DFT results

Task: estimate the HSE06 hybrid DFT result for ordered MgSnS0.5Te1.5 (space group P4mm).
Answer: photon energy at which the absorption coefficient reaches 10 μm⁻¹ 1.119 eV, reflectance R at λ = 589 nm 37.58 %, n(589 nm) 3.396, n(193 nm) 1.488 and extinction coefficient at 193 nm 2.163

Task: estimate the DFT (PBEsol) result for CoNi7B4 (space group Amm2) (-1% uniaxial strain along [001]).
Answer: lattice parameter a 6.972 Å, b-axis lattice constant 4.212 Å, cell parameter along the c axis 6.893 Å, density ρ 8.416 g/cm3, average nearest-neighbor distance 2.082 Å and shortest Ni–neighbor distance in the first coordination shell 2.090 Å